* BaNb3Te3 (P2_1/m, No. 11): r2SCAN+rVV10 cell volume per atom 27.7 Å^3/atom
* CuBe2AlS4 (Pmn2_1, No. 31): r2SCAN meta-GGA cell volume per atom 16.4 Å^3/atom